Computed values

YNi3Ga2 (P6/mmm); DFT-PBE; maximum local spin moment: 0.000 μB
monoclinic Ca₄Co₄Si₃ (C2/c); DFT-PBE; maximum local spin moment: 0.000 μB
orthorhombic Cs₂Ag₃CrO₄ (Ibam); PBE+U; maximum local spin moment: 2.030 μB
monoclinic CaV₄O₇ (C2/c); PBE+U; maximum local spin moment: 1.950 μB
orthorhombic SrVGe₂O₇ (Cmcm); PBE+U; maximum local spin moment: 1.070 μB
monoclinic Na₃Cr₂FeO₆ (C2/m); PBE+U; maximum local spin moment: 4.270 μB
hexagonal Ta₆NbNi₆C₈ (P6/m); DFT-PBE; maximum local spin moment: 0.000 μB
tetragonal Cr₂OSe (P4̄m2), antiferromagnetic order between adjacent (110) planes; DFT-PBE; maximum local spin moment: 3.457 μB